Q: What does scalar-relativistic PBE0 give for an isolated neutral Se–Tl atom pair (lowest-energy electronic solution found, classical scattering integral over the repulsive part of the pair potential, energy as E$_{CM}$) (remark: not checked against measurements)?
A: The transport cross-section σ$_{tr}$ at E = 100 eV is 5.04 Å², the transport cross-section σ$_{tr}$ at E = 300 eV is 3.29 Å², the transport cross-section σ$_{tr}$ at E = 1000 eV is 1.89 Å² and the transport cross-section σ$_{tr}$ at E = 3000 eV is 1.03 Å².

Task: estimate the scalar-relativistic r2SCAN result for an isolated neutral Cu–Ag atom pair (lowest-energy electronic solution found, classical scattering integral over the repulsive part of the pair potential, energy as E$_{CM}$) (remark: not checked against measurements).
Answer: transport cross-section σ$_{tr}$ at E = 100 eV 4.24 Å², transport cross-section σ$_{tr}$ at E = 300 eV 2.67 Å², transport cross-section σ$_{tr}$ at E = 1000 eV 1.45 Å² and transport cross-section σ$_{tr}$ at E = 3000 eV 0.788 Å²